compound; symmetry; system; functional; remark; result
Cd5ZnO6; P-3m1; +4.5% biaxial strain in the (0001) plane; PBEsol+D3; -; "energy relative to the unstrained cell 29.44 meV/atom; mean in-plane stress, positive in tension 8.325 GPa"
tetragonal Mg1 O2 Zn1; P4̄m2; [110]–[001] shear strain: +3.6%; DFT-PBEsol; -; "energy relative to the unstrained cell 3.353 meV/atom; shear stress 2.547 GPa"
wurtzite LiF; P63mc; -1% biaxial strain in the (0001) plane; DFT-PBEsol; -; "energy relative to the unstrained cell 0.729 meV/atom; mean in-plane stress, positive in tension -0.819 GPa"
B20 NiSi; P213; +2% biaxial strain in the (001) plane, other dimensions held; PET-OMat-S (machine-learned potential); -; "energy relative to the unstrained cell 10.12 meV/atom; mean in-plane stress, positive in tension 6.771 GPa"
monoclinic Fe5 Ni2; C2/m; (001) biaxial strain, ε = +2.4%; DFT-PBE; doubtful; energy relative to the unstrained cell 12.96 meV/atom
orthorhombic Hf1 Nb1 Si4 Ti2; Pmmm; (001) biaxial strain, ε = -2.4%; MACE-MPA-0 (machine-learned potential); -; "energy relative to the unstrained cell 6.300 meV/atom; mean in-plane stress, positive in tension -2.929 GPa"
WGeSi; Amm2; +2% uniaxial strain along [010], other dimensions held; SevenNet-l3i5 (machine-learned potential); -; "energy relative to the unstrained cell 6.413 meV/atom; uniaxial stress, positive in tension 6.861 GPa"
ScGaAl2O6; R3; +3.6% biaxial strain in the (10-10) plane; CHGNet 0.3.0 (machine-learned potential); -; "energy relative to the unstrained cell 20.28 meV/atom; mean in-plane stress, positive in tension 8.409 GPa"
orthorhombic Ba2 O9 Sr1 Ti3; Pmm2; uniaxially strained by +1% along [100]; rigid-ion Morse (force field); doubtful; "energy relative to the unstrained cell 0.537 meV/atom; uniaxial stress, positive in tension 1.353 GPa"
rhombohedral Pb2 S3 Se1 Sn2; R3m; [0001]–[11̄00] shear strain: +1.8%; DFT (LDA); -; "energy relative to the unstrained cell 1.425 meV/atom; shear stress 0.947 GPa"
Bi2Se3; Pnma; -2% biaxial strain in the (100) plane; GFN1-xTB (tight binding); -; "energy relative to the unstrained cell 7.355 meV/atom; mean in-plane stress, positive in tension -2.392 GPa"
tetragonal Bi2 Cl1 La1 O4; P4/mmm; [110]–[001] shear strain: +1.5%; PET-OMat-S (machine-learned potential); -; "energy relative to the unstrained cell 0.062 meV/atom; shear stress 0.071 GPa"
hexagonal graphite (C); -; under biaxial strain of -2.4% in the (0001) plane, other dimensions fixed; DFT (LDA); -; "energy relative to the unstrained cell 44.26 meV/atom; mean in-plane stress, positive in tension -35.20 GPa"
orthorhombic O3 Pd1 Sr2; Immm; uniaxially strained by -1% along [001]; DFT (r2SCAN); -; "energy relative to the unstrained cell 1.223 meV/atom; uniaxial stress, positive in tension -2.462 GPa"
tetragonal Hf1 O9 Sr3 Ti2; P4/mmm; under biaxial strain of +1.6% in the (110) plane, other dimensions fixed; DFT (r2SCAN); -; "energy relative to the unstrained cell 8.090 meV/atom; mean in-plane stress, positive in tension 6.542 GPa"
Br4 Hg1 Zn1; -; atomically thin sheet, +1.2% equibiaxial in-plane strain; PET-MAD-S 1.6 (machine-learned potential); -; "energy relative to the unstrained cell 1.791 meV/atom; mean in-plane stress, positive in tension 0.525 N/m"